Calculated properties

Crystal  System  Functional  Remark  C_Q(¹⁷O) [MHz]
InGaZnO4 (amorphous, quench rate = 270 K/ps)  O atom (bonded to 4 In at 2.10 to 2.48 Å), defect-free, melt-quenched sample 8  r²SCAN with semicore states  such values missed their lab check; a learned potential made the glass  -1.53